The complex formed by hafnium-site titanium and an oxygen self-interstitial in o-hafnium(IV) oxide in Pca2<sub>1</sub> (charge -1, spin 1/2, about C1 symmetry, nucleus: Hf with 8 O at 2.05 to 2.39 Å, 4.37 Å from the atom with the most spin) was studied in DFT-HSE06 (remark: this charge is never the stable one; the electron may be partly the host's own), where its net spin on the atom (in its Voronoi cell) equals 0.011 electrons, its net p spin on the atom (in its PAW sphere) equals 0.001 electrons and its net d spin on the atom (in its PAW sphere) equals 0.008 electrons.
Silicon-site calcium in 4H-carborundum (4H polytype, charge -1, spin 1/2, on the quasi-cubic site of Si, about Cs symmetry, nucleus: C with 4 Si at 1.87 to 1.90 Å, 2.73 Å from the atom with the most spin, mean of 2 alike) was studied in r2SCAN on HSE06 geometries, where its net spin on the atom (in its Voronoi cell) equals 0.055 electrons.